Calculations on the reaction Mo(NH2)(OH)* + H* → Mo(NH2)* + H2O* on Mo/N-terminated β-Mo2N(001) with rev-vdW-DF2 (remark: a much lower path may exist) yield a Mo-O distance in the transition state (breaking bond) of 3.30 Å, a O-H distance in the transition state (forming bond) of 1.36 Å, a magnitude of the transition state's imaginary frequency (rigid slab) of 1288 cm-1, a net Bader charge on the adsorbate in the transition state of -0.46 e and a zero-point correction to the forward barrier of -0.03 eV. With rev-vdW-DF2, we obtain for the reaction Mo(OH)* + H* → Mo* + H2O* on Mo/Si-terminated tetragonal MoSi2(110) (remark: the saddle is only one stage's, and another may be higher; DFT didn't follow the whole path) a Mo-O distance in the transition state (breaking bond) of 2.09 Å, a O-H distance in the transition state (forming bond) of 1.38 Å, a magnitude of the transition state's imaginary frequency (rigid slab) of 1314 cm-1, a net Bader charge on the adsorbate in the transition state of -0.22 e and a zero-point correction to the forward barrier of -0.04 eV. With rev-vdW-DF2, we obtain for the reaction MoO(PhEt)* → Mo(PhEt)* + O* on Mo(111) (PhEt: ethylbenzene) a Mo-O distance in the transition state (breaking bond) of 3.56 Å, a magnitude of the transition state's imaginary frequency (rigid slab) of 103 cm-1, a net Bader charge on the adsorbate in the transition state of -1.69 e and a zero-point correction to the forward barrier of -0.02 eV.